Computed values

Formula	Space group	System	Functional	Result
GePtS2Se2	No. 10	two-dimensional crystal, 2 layers	DFT-PBEsol	calculated energy band gap 0.86 eV
Bi2MnTe4	No. 166	neutral manganese monovacancy, under +3% of biaxial strain in the (0001) plane, 28-atom cell	rev-vdW-DF2	average nearest-neighbor outward relaxation at the defect site 0.081 Å; maximum host-atom displacement Δr_max 0.220 Å